Nb2Se9 in P-1, (1-10) surface, ending in Se over Se and Se, from the bulk band edges
functional: HSE
CBM depth below vacuum: 3.78 eV

LiCaSb(001) surface in Pnma, terminated by Ca over Sb, from the bulk band edges
functional: HSE
CBM depth below vacuum: 1.46 eV

Ga3AlP4 in I-42m, (110) surface, ending in Ga2P2 over GaAlP2, from the bulk band edges
functional: HSE
CBM depth below vacuum: 3.62 eV

β-tellurium dioxide in Pbca, neutral O vacancy, O-rich growth conditions, 8c site at fractional coordinates (0.02, 0.21, 0.33)
functional: r2SCAN+rVV10
E$_{form}$: 3.03 eV

monoclinic gallium oxide, Ge incorporated on the Ga sublattice neighboring C incorporated on the O sublattice
functional: r²SCAN
remark: C_O–Ge_Ga(+5) may not be converged; the host may rearrange around C_O–Ge_Ga(+5)
binding energy (positive if bound) for C$_{\mathrm{O}}^{4+}$ + Ge$_{\mathrm{Ga}}^{+}$ ⇌ (C$_{\mathrm{O}}$–Ge$_{\mathrm{Ga}}$)$^{5+}$: -1.60 eV

SrLaCuSe$_3$(130) surface in Cmcm, terminated by Cu over SrSe, from the bulk band edges
functional: r2SCAN+rVV10
VBM depth below vacuum: 4.32 eV

TaVO4 in C2/m, (001) surface, ending in 2 O over VO
functional: r2SCAN+U
sphere-integrated magnetic moment of the topmost vanadium atoms: 1.48 μB

zirconium ditelluride(0001) surface in P6$_3$mc, terminated by Te over Zr
functional: r2SCAN+rVV10
surface energy averaged over both terminations: 0.16 J/m^2
cleavage energy: 20.1 meV Å⁻²
mean surface stress (f$_{xx}$ + f$_{yy}$)/2 (tension positive): 0.0 N/m